Compound; System; Theory; Work function [eV]
TaWMo; (010) thin film, about 14 Å thick (on the ordered crystal's own axes); PW91; 4.6